Simulation summary

amorphous gallium zinc oxide with an atomic Ga:Zn ratio of 1:1, Ga atom (neighbours O at 1.83, 1.84, 1.85 and 1.89 Å; nearest metal Zn at 3.00 Å; 3.2 Å from the defect) at interstitial H (charge 0; as H on metal; nearest metals Zn at 1.7 Å, Zn at 1.8 Å, Ga at 3.2 Å, Ga at 3.3 Å and Ga at 3.3 Å) by HSE06 on r2SCAN geometries (remark: a learned potential made the glass; the structure isn't a minimum in HSE06; this method's Ga and In couplings were 30 to 70% too small in two measured radicals; the isotropic part lacks core polarization; this form is never the stable one in HSE06) → ⁶⁹Ga Fermi-contact hyperfine constant -21.6 MHz, principal value of A(⁶⁹Ga) with the smallest magnitude -20.7 MHz, principal ⁶⁹Ga hyperfine coupling constant of intermediate magnitude -21.5 MHz, largest-magnitude principal value of the ⁶⁹Ga hyperfine tensor -22.5 MHz
amorphous gallium zinc oxide with an atomic Ga:Zn ratio of 5:1, Ga atom (neighbours O at 1.85, 1.88 and 1.90 Å; nearest metal Ga at 2.97 Å; 1.68 Å from the defect) with the most spin in its sphere at an O vacancy (charge +1; the missing O was bonded to 3 Ga; nearest metals Ga at 1.7 Å, Ga at 1.8 Å, Ga at 2.3 Å, Ga at 3.4 Å and Ga at 3.4 Å) by LAK on r2SCAN geometries (remark: not checked against measurements; a learned potential made the glass; the isotropic part lacks core polarization; this form is never the stable one in HSE06) → ⁶⁹Ga Fermi-contact hyperfine constant 2120 MHz, principal value of A(⁶⁹Ga) with the smallest magnitude 2046 MHz, principal ⁶⁹Ga hyperfine coupling constant of intermediate magnitude 2048 MHz, largest-magnitude principal value of the ⁶⁹Ga hyperfine tensor 2264 MHz
a-InGaZnO₄ (cooling rate 3 K/ps), Ga atom (neighbours O at 1.82, 1.85 and 1.94 Å; nearest metal Zn at 2.84 Å; 1.83 Å from the defect) with the most spin in its sphere at an O vacancy holding one H (charge 0; as H on metal; the missing O was bonded to 1 In, 1 Ga and 2 Zn; nearest metals Ga at 1.8 Å, Zn at 2.1 Å, In at 2.4 Å, Zn at 2.5 Å and Ga at 3.5 Å) by LAK on r2SCAN geometries (remark: not checked against measurements; a learned potential made the glass; it may ionize in a larger cell; the isotropic part lacks core polarization; this form is never the stable one in HSE06) → ⁶⁹Ga Fermi-contact hyperfine constant 1619 MHz, principal value of A(⁶⁹Ga) with the smallest magnitude 1550 MHz, principal ⁶⁹Ga hyperfine coupling constant of intermediate magnitude 1552 MHz, largest-magnitude principal value of the ⁶⁹Ga hyperfine tensor 1754 MHz
amorphous indium gallium oxide with an atomic In:Ga ratio of 1:5, Ga atom (neighbours O at 1.85, 1.85, 1.86 and 1.93 Å; nearest metal Ga at 3.05 Å; 4.61 Å from the defect) at an O vacancy (charge +1; the missing O was bonded to 1 In and 2 Ga; nearest metals Ga at 1.8 Å, Ga at 2.0 Å, In at 2.1 Å, Ga at 3.6 Å and Ga at 3.6 Å) by LAK on r2SCAN geometries (remark: not checked against measurements; a learned potential made the glass; the isotropic part lacks core polarization; this form is never the stable one in HSE06) → ⁶⁹Ga Fermi-contact hyperfine constant 53.6 MHz, principal value of A(⁶⁹Ga) with the smallest magnitude 50.7 MHz, principal ⁶⁹Ga hyperfine coupling constant of intermediate magnitude 51.1 MHz, largest-magnitude principal value of the ⁶⁹Ga hyperfine tensor 59.1 MHz
Ga₂O₃ in the amorphous state, Ga atom (neighbours O at 1.91, 1.94, 1.94, 2.00 and 2.08 Å; nearest metal Ga at 2.84 Å; 5.34 Å from the defect) at interstitial H (charge 0; as a hydroxyl; nearest metals Ga at 2.2 Å, Ga at 2.6 Å, Ga at 2.7 Å, Ga at 2.7 Å and Ga at 2.7 Å) by r2SCAN (remark: not checked against measurements; a learned potential made the glass; this method's Ga and In couplings were 30 to 70% too small in two measured radicals; the isotropic part lacks core polarization; this form is never the stable one in HSE06) → ⁶⁹Ga Fermi-contact hyperfine constant 92.9 MHz, principal value of A(⁶⁹Ga) with the smallest magnitude 90.3 MHz, principal ⁶⁹Ga hyperfine coupling constant of intermediate magnitude 90.8 MHz, largest-magnitude principal value of the ⁶⁹Ga hyperfine tensor 97.7 MHz
amorphous In-Ga-Zn oxide (In:Ga:Zn = 1:4:1), Ga atom (neighbours O at 1.82, 1.86, 1.88 and 1.88 Å; nearest metal Ga at 2.82 Å; 4.3 Å from the defect) at an O vacancy (charge +1; the missing O was bonded to 1 In and 3 Ga; nearest metals Ga at 1.8 Å, Ga at 2.1 Å, Ga at 2.5 Å, In at 2.5 Å and Ga at 3.2 Å) by LAK on r2SCAN geometries (remark: not checked against measurements; a learned potential made the glass; the isotropic part lacks core polarization; this form is never the stable one in HSE06) → ⁶⁹Ga Fermi-contact hyperfine constant 24.7 MHz, principal value of A(⁶⁹Ga) with the smallest magnitude 23.3 MHz, principal ⁶⁹Ga hyperfine coupling constant of intermediate magnitude 23.6 MHz, largest-magnitude principal value of the ⁶⁹Ga hyperfine tensor 27.1 MHz
amorphous 1:3:2 indium-gallium-zinc oxide, Ga atom (neighbours O at 1.81, 1.83 and 1.86 Å; nearest metal Zn at 2.82 Å; 1.77 Å from the defect) with the most spin in its sphere at an O vacancy (charge +1; the missing O was bonded to 2 Ga and 1 Zn; nearest metals Ga at 1.8 Å, Ga at 1.8 Å, Zn at 2.1 Å, Ga at 2.9 Å and Zn at 3.5 Å) by LAK on r2SCAN geometries (remark: not checked against measurements; a learned potential made the glass; the isotropic part lacks core polarization; this form is never the stable one in HSE06) → ⁶⁹Ga Fermi-contact hyperfine constant 961 MHz, principal value of A(⁶⁹Ga) with the smallest magnitude 902 MHz, principal ⁶⁹Ga hyperfine coupling constant of intermediate magnitude 908 MHz, largest-magnitude principal value of the ⁶⁹Ga hyperfine tensor 1073 MHz